First-principles data

formula & symmetry & case & functional & energy of formation [eV] \\
\hline
In4TeSe2S & Pm & neutral In-on-Te antisite (site 1 of 2), 32-atom cell, from the pure elements & r2SCAN+D3(BJ) & 2.4 \\